Calculated properties

the reaction Ru(Me-amd)2(CO)2* + O* → Ru(Me-amd)(CO)2* + CH3NC(CH3)(O)NCH3* on Ru(10-15) (Me-amd: N,N'-dimethylacetamidinate) was studied in optB88-vdW//rev-vdW-DF2 (remark: the same calculation in rev-vdW-DF2 missed its lab check; a much lower path may exist; only an estimate, as no saddle converged; further bonds break past the saddle), where its barrier height from the separately adsorbed reactants equals 2.51 eV. an isolated neutral Be–Sn atom pair (lowest electronic state found, head-on collision, by centre-of-mass energy) was studied in scalar-relativistic CCSD(T) (remark: not checked against measurements), where its r_min at 1 eV equals 1.809 Å, its r_min at 3 eV equals 1.654 Å, its r_min at 10 eV equals 1.397 Å, its r_min at 30 eV equals 1.094 Å, its r_min at 100 eV equals 0.805 Å and its r_min at 300 eV equals 0.583 Å. Cl at the coincidence interface of Mo(110) with Ta-terminated WC-type TaN(0001) (one solute atom per 1.05 nm², matched at 15:14 surface cells, rotated by 0.4°, TaN strained by 1.4% and -0.7%) was studied in DFT (r2SCAN) (remark: not checked against measurements; an idealized interface, with no sites tried inside the TaN; the host has moments that may be an artifact), where its solute segregation energy to the free Mo fracture surface relative to a substitutional site in bulk Mo (negative if bound) equals -6.31 eV. N loss from TiNCl2* to give TiCl2* and N* on N/Ti-terminated TiN(100) was studied in RPBE//rev-vdW-DF2 (remark: this method puts whole depositions too far uphill), where its reaction energy with each species adsorbed separately equals 2.81 eV. A full inhibitor layer of ethanol (bound by EtOH + OH* → C2H5O* + H2O) on amorphous SiO2 with 4.1 OH per nm² (1.45 nm² cell, 3.4 molecules per nm²) was studied in HSE06-D3(BJ)//r²SCAN+rVV10 (remark: r2SCAN+rVV10 missed its lab check on layers' densities and losses; one patch of a glass that a learned potential made; the slab has a lower form; this layer may not form), where its mean ΔE_rxn per molecule equals -0.12 eV and its reaction energy for re-adsorption of the most weakly bound molecule equals 0.00 eV. the reaction Al(EtCp)* → Al* + (EtCp)* on Al-terminated RuAl(100) was studied in RPBE//rev-vdW-DF2 (remark: this method puts whole depositions too far uphill), where its reaction energy with each species adsorbed separately equals -0.23 eV. wurtzite ZnO with Mg on 50% of the cation sites ((0001) film at 0% biaxial strain, one quasi-random Zn24Mg24O48 cell) was studied in DFT (LDA) (remark: not checked against measurements), where its ε⊥(0) relative to c at fixed strain equals 6.93 and its clamped static relative permittivity along the c axis equals 7.97. Within PBE0-D3(BJ)//ωB97X-D3(BJ), the gas-phase DI process e⁻ + TaO(OH)3 → 2e⁻ + TaO(OH)2⁺ + OH (remark: not checked against measurements) is found to have a thermochemical reaction threshold ΔE(0 K) of 13.13 eV.